Computed values

HSE06 gives hexagonal Ni$_{12}$CrGe$_5$ [P$\bar{6}$2m] (distant pair) a N(E) within ~0.4 eV of E$_F$ of 0.332 states/eV per atom, a spin polarization near the Fermi level of -5.94 %, a total spin magnetic moment of the cell of 14.47 Bohr magnetons and a largest atomic spin magnetic moment of 3.389 Bohr magnetons. TASK predicts that the (110) surface of TaRuCoZn [F-43m] (16.9 Å film) has a N(E) within ~0.2 eV of E$_F$ of 0.389 states/eV per atom. PBE0 predicts that a substitutional oxygen impurity at the sulfur site (OS) in monoclinic Ag$_2$Al$_2$STe$_3$ [C2] (substitution level 1/4) has a calculated largest E$_g$ near the Fermi energy of 2.893 eV and a calculated E$_{LUMO}$ − E$_{HOMO}$ of 2.893 eV. HSE06 gives a (100) slab of tetragonal KLiCrO$_4$ [I$\bar{4}$] (film 11.0 angstroms in thickness) a mean distance to the closest neighbouring atom of 1.815 Å, a vertical distance between the film's topmost and bottommost nuclei of 9.177 Å and a closest atom–atom distance of 1.613 Å. HSE06 gives a (001) slab of tetragonal MgBi$_2$O$_6$ [P4$_2$/mnm] (film 14.7 angstroms in thickness) a conduction band minimum below the vacuum level of 6.14 eV. MACE-MPA-0+D3(BJ) (machine-learned potential) predicts that a (010) slab of monoclinic Zn$_2$SeTe [Cm] (film 4.1 angstroms in thickness) has a γ$_{surf}$ of 0.40 J/m2. vdW-DF3-opt2 predicts that tetragonal SbH$_4$Br [P4/nmm] has a formation energy per atom of 0.04 eV per atom. PBEsol gives Ti2TaGe [P4/mmm] a N(E) within ~0.2 eV of E$_F$ of 0.792 states/eV per atom, a mean magnitude of the group velocity on the Fermi surface of 2.995 10⁵ m/s, a Hill shear modulus of 56.74 GPa, an aggregate Young's modulus Y (VRH) of 151.5 GPa, an elastic constant C$_{11}$ of 192.6 GPa and an elastic constant C$_{12}$ of 155.9 GPa.